Computed values

formula  symmetry  method  remark  result
Cu2MgSiSe2S2  C2, No. 5  r2SCAN meta-GGA  signs depend on the cell's orientation  piezoelectric coefficient d34 4.0 pC/N; piezoelectric coefficient d36 1.2 pC/N
lutetium pyrosilicate  P4_32_12, No. 96  r2SCAN meta-GGA  signs depend on the cell's orientation  piezoelectric coefficient d14 1.4 pC/N
Sr6Sc2Al4O15  C2, No. 5  r2SCAN meta-GGA  signs depend on the cell's orientation  piezoelectric coefficient d34 1.2 pC/N; piezoelectric coefficient d36 1.8 pC/N
Tl4CdV5O15Cl  P4  r2SCAN meta-GGA  signs depend on the cell's orientation  piezoelectric coefficient d14 -5.9 pC/N; piezoelectric coefficient d15 -15.4 pC/N; piezoelectric coefficient d31 2.9 pC/N; piezoelectric coefficient d33 -27.0 pC/N
MnV5O12  C2  r2SCAN+U and HSE06  signs depend on the cell's orientation  piezoelectric coefficient d34 -4.9 pC/N; piezoelectric coefficient d36 -3.1 pC/N
CsMnP4O12  P21  r2SCAN+U and HSE06  signs depend on the cell's orientation  piezoelectric coefficient d34 -7.2 pC/N; piezoelectric coefficient d36 -7.2 pC/N
Ag2HgGeS4  I-42m  r2SCAN meta-GGA  signs depend on the cell's orientation  piezoelectric coefficient d14 -20.2 pC/N; piezoelectric coefficient d36 -6.5 pC/N
CaPtTeO6  P312, No. 149  r2SCAN meta-GGA  signs depend on the cell's orientation  piezoelectric coefficient d14 -1.4 pC/N; piezoelectric coefficient d22 -1.8 pC/N
lithium indium diphosphate  P2_1, No. 4  r2SCAN meta-GGA  signs depend on the cell's orientation  piezoelectric coefficient d34 1.6 pC/N; piezoelectric coefficient d36 -1.0 pC/N
NiTi3Sn2(PO4)6  R3  r2SCAN+U and HSE06  signs depend on the cell's orientation  piezoelectric coefficient d11 -0.1 pC/N; piezoelectric coefficient d14 0.0 pC/N; piezoelectric coefficient d15 -5.2 pC/N; piezoelectric coefficient d22 0.5 pC/N; piezoelectric coefficient d31 -2.4 pC/N; piezoelectric coefficient d33 -4.4 pC/N
Sr2LaNbN4  Pmn2_1, No. 31  r2SCAN meta-GGA  signs depend on the cell's orientation  piezoelectric coefficient d15 7.4 pC/N; piezoelectric coefficient d24 3.6 pC/N; piezoelectric coefficient d31 15.6 pC/N; piezoelectric coefficient d32 30.0 pC/N; piezoelectric coefficient d33 -63.1 pC/N
RbAu(IO3)4  C2, No. 5  r2SCAN meta-GGA  signs depend on the cell's orientation  piezoelectric coefficient d14 10.2 pC/N; piezoelectric coefficient d16 -21.3 pC/N; piezoelectric coefficient d21 -4.7 pC/N; piezoelectric coefficient d22 -4.4 pC/N; piezoelectric coefficient d23 -7.0 pC/N; piezoelectric coefficient d25 1.0 pC/N
Zn2MnF6  R3, No. 146  r2SCAN+U and HSE06  signs depend on the cell's orientation  piezoelectric coefficient d11 1.7 pC/N; piezoelectric coefficient d14 6.5 pC/N; piezoelectric coefficient d15 -1.4 pC/N; piezoelectric coefficient d22 -2.4 pC/N; piezoelectric coefficient d31 0.1 pC/N; piezoelectric coefficient d33 2.5 pC/N
Cs2Te3  Cmc2_1, No. 36  r2SCAN+rVV10 and r2SCAN  signs depend on the cell's orientation  piezoelectric coefficient d15 31.2 pC/N; piezoelectric coefficient d24 -5.3 pC/N; piezoelectric coefficient d31 13.1 pC/N; piezoelectric coefficient d32 -4.6 pC/N; piezoelectric coefficient d33 12.4 pC/N
cristobalite-type phosphorus oxynitride  I2_12_12_1, No. 24  r2SCAN meta-GGA  signs depend on the cell's orientation  piezoelectric coefficient d14 -1.2 pC/N; piezoelectric coefficient d25 -2.1 pC/N; piezoelectric coefficient d36 -8.0 pC/N
Cu2In2O5  Pna2_1, No. 33  r2SCAN and HSE06  signs depend on the cell's orientation  piezoelectric coefficient d15 0.0 pC/N; piezoelectric coefficient d24 0.2 pC/N; piezoelectric coefficient d31 -0.4 pC/N; piezoelectric coefficient d32 0.0 pC/N; piezoelectric coefficient d33 0.0 pC/N
ZnSc2GeO6  R3, No. 146  r2SCAN meta-GGA  signs depend on the cell's orientation  piezoelectric coefficient d11 -2.0 pC/N; piezoelectric coefficient d14 3.8 pC/N; piezoelectric coefficient d15 -8.9 pC/N; piezoelectric coefficient d22 -1.8 pC/N; piezoelectric coefficient d31 -2.0 pC/N; piezoelectric coefficient d33 -12.9 pC/N
BaAlSi4O3N5  Cmc2_1, No. 36  r2SCAN meta-GGA  signs depend on the cell's orientation  piezoelectric coefficient d15 -8.4 pC/N; piezoelectric coefficient d24 1.2 pC/N; piezoelectric coefficient d31 -0.6 pC/N; piezoelectric coefficient d32 -0.1 pC/N; piezoelectric coefficient d33 0.5 pC/N
Nd3CuGeS7  P6_3, No. 173  r2SCAN meta-GGA  signs depend on the cell's orientation  piezoelectric coefficient d14 -1.6 pC/N; piezoelectric coefficient d15 -5.9 pC/N; piezoelectric coefficient d31 -8.6 pC/N; piezoelectric coefficient d33 19.7 pC/N
Zn2Si2SbAs3  C2, No. 5  r2SCAN meta-GGA  signs depend on the cell's orientation  piezoelectric coefficient d14 2.3 pC/N; piezoelectric coefficient d16 -1.7 pC/N; piezoelectric coefficient d21 -0.3 pC/N; piezoelectric coefficient d22 -0.2 pC/N; piezoelectric coefficient d23 0.5 pC/N; piezoelectric coefficient d25 1.1 pC/N
AgCu3In4Te8  P1, No. 1  r2SCAN+rVV10 and r2SCAN  signs depend on the cell's orientation  piezoelectric coefficient d31 -0.1 pC/N; piezoelectric coefficient d32 0.0 pC/N; piezoelectric coefficient d33 0.1 pC/N; piezoelectric coefficient d34 -0.1 pC/N; piezoelectric coefficient d35 -1.3 pC/N; piezoelectric coefficient d36 -0.4 pC/N
Li3Nb4O12  P1, No. 1  r2SCAN and HSE06  signs depend on the cell's orientation  piezoelectric coefficient d31 1.1 pC/N; piezoelectric coefficient d32 1.8 pC/N; piezoelectric coefficient d33 -9.3 pC/N; piezoelectric coefficient d34 0.2 pC/N; piezoelectric coefficient d35 -5.6 pC/N; piezoelectric coefficient d36 -5.0 pC/N
ZnGaAsS  R3m, No. 160  r2SCAN meta-GGA  signs depend on the cell's orientation  piezoelectric coefficient d15 -1.4 pC/N; piezoelectric coefficient d22 -0.8 pC/N; piezoelectric coefficient d31 -0.7 pC/N; piezoelectric coefficient d33 0.6 pC/N
BaSr2As4  Fdd2, No. 43  r2SCAN+rVV10 and r2SCAN  signs depend on the cell's orientation  piezoelectric coefficient d15 -7.4 pC/N; piezoelectric coefficient d24 6.5 pC/N; piezoelectric coefficient d31 0.3 pC/N; piezoelectric coefficient d32 2.0 pC/N; piezoelectric coefficient d33 -6.5 pC/N
Bi2CuFeO6  R3, No. 146  r2SCAN+U and HSE06  signs depend on the cell's orientation  piezoelectric coefficient d11 -3.4 pC/N; piezoelectric coefficient d14 4.7 pC/N; piezoelectric coefficient d15 52.6 pC/N; piezoelectric coefficient d22 16.2 pC/N; piezoelectric coefficient d31 2.5 pC/N; piezoelectric coefficient d33 17.4 pC/N
Fe3(SO4)2(OH)5·2H2O  P1, No. 1  r2SCAN+U+rVV10 and HSE06  signs depend on the cell's orientation  piezoelectric coefficient d21 0.8 pC/N; piezoelectric coefficient d22 0.6 pC/N; piezoelectric coefficient d23 2.7 pC/N; piezoelectric coefficient d24 -0.9 pC/N; piezoelectric coefficient d25 6.0 pC/N; piezoelectric coefficient d26 1.7 pC/N
MnScF7  P2_1, No. 4  r2SCAN+U and HSE06  signs depend on the cell's orientation  piezoelectric coefficient d14 -0.4 pC/N; piezoelectric coefficient d16 1.5 pC/N; piezoelectric coefficient d21 -0.2 pC/N; piezoelectric coefficient d22 0.1 pC/N; piezoelectric coefficient d23 -0.5 pC/N; piezoelectric coefficient d25 0.8 pC/N
chalcopyrite beryllium silicon nitride  -  r2SCAN meta-GGA  signs depend on the cell's orientation  piezoelectric coefficient d14 -0.4 pC/N; piezoelectric coefficient d36 -0.3 pC/N
TaNbO5  Cc, No. 9  r2SCAN meta-GGA  signs depend on the cell's orientation  piezoelectric coefficient d31 -17.8 pC/N; piezoelectric coefficient d32 14.4 pC/N; piezoelectric coefficient d33 32.9 pC/N; piezoelectric coefficient d35 -55.6 pC/N
Sr2BiInS5  Cmc2_1, No. 36  r2SCAN+rVV10 and r2SCAN  signs depend on the cell's orientation  piezoelectric coefficient d15 15.6 pC/N; piezoelectric coefficient d24 8.4 pC/N; piezoelectric coefficient d31 1.6 pC/N; piezoelectric coefficient d32 6.0 pC/N; piezoelectric coefficient d33 -3.7 pC/N
defect chalcopyrite manganese gallium selenide  -  r2SCAN and PBEsol+U  signs depend on the cell's orientation  piezoelectric coefficient d14 1.2 pC/N; piezoelectric coefficient d15 0.6 pC/N; piezoelectric coefficient d31 -0.6 pC/N; piezoelectric coefficient d36 4.1 pC/N
Ca4ZnO5  I4, No. 79  r2SCAN meta-GGA  signs depend on the cell's orientation  piezoelectric coefficient d14 0.6 pC/N; piezoelectric coefficient d15 -1.7 pC/N; piezoelectric coefficient d31 1.5 pC/N; piezoelectric coefficient d33 -7.7 pC/N